formula & case & theory & remark & core-level Zr 3d5/2 binding energy (from the vacuum level of the adsorbate-free surface, calibrated to one measured line) [eV] \\
\hline
bare ($\bar{1}$11) surface of monoclinic ZrO$_{2}$ & surface Zr atom (bonded to 6 O, and to N of the adsorbate; 0.8 Å below the adsorbate-free surface's top heavy atom) beside the adsorbed product of the step SiMe3(NMe2) → SiMe3* + NMe2*, coverage 0.75 per nm² & PBEsol ΔSCF on r2SCAN+rVV10 geometries & its lab check passed, but had no case like this; its calibration, in a metal, may not carry over; the product may have lower forms; less sure for a transition metal in a compound & 186.56 \\